PBEsol run on LaPrCu2O6 (R32), 1 + 1 superlattice finished: calculated density = 7.460 g/cm³, nearest-neighbor distance averaged over all atoms = 2.030 angstrom, a = 5.483 angstrom, c-axis length = 12.90 angstrom, mean La–neighbor distance (9 nearest neighbors) = 2.605 angstrom, mean Pr–neighbor distance (9 nearest neighbors) = 2.547 angstrom